{"formula": "HfO2", "sg": "Pca21", "case": "F on O's site, on the 4a site with 3 Hf + 1 O neighbours at a mean 2.21 Å", "xc": "hybrid DFT (HSE06)", "F–Hf nearest-neighbour bond length for charge -1 [angstrom]": 2.20, "off-center displacement of F (charge state -1) [angstrom]": 0.08}
{"formula": "HfZrO4", "sg": "Cmmm", "case": "F at the O position, on the 4g site with 1 Hf + 2 Zr neighbours at a mean 2.10 Å", "xc": "hybrid DFT (HSE06)", "F–Hf nearest-neighbour bond length for charge 0 [angstrom]": 2.21, "off-center displacement of F (charge state 0) [angstrom]": 0.05, "F–Hf nearest-neighbour bond length for charge -1 [angstrom]": 2.17, "off-center displacement of F (charge state -1) [angstrom]": 0.47}